First-principles data

We ran PBEsol+D3(BJ) on ordered Al0.5Ga0.5P in P-4m2 and found that its volume is 20.1 Å³ per atom.